DFT results

bilayer of GaSe-type Ga2SSe (S-Ga-Ga-Se from the bottom) on H-MoTe2 in AbA BccB stacking, anion positions in capital letters, lowest plane first, strained to remove the lattice mismatch / rev-vdW-DF2 (remark: not checked against measurements; sensitive to the choice of valence shells) / vdW gap d_vdW (atomic plane to atomic plane) 3.252 Å
a parallel bilayer of WSi2N4 in AbBcBbA BcCaCcB stacking, under a vertical pressure of 2 GPa, sites lettered from the bottom, anions in capitals / optB86b-vdW (remark: not checked against measurements) / vdW gap d_vdW (atomic plane to atomic plane) 2.827 Å / Δφ (electrostatic potential in vacuum, above minus below) 206.3 mV / frequency of the shearing vibration between rigid layers 18.9 cm^-1 / rigid-layer breathing mode frequency 36.0 cm^-1 / difference in mean electrostatic potential at the atomic sites (upper layer minus lower) 201.3 mV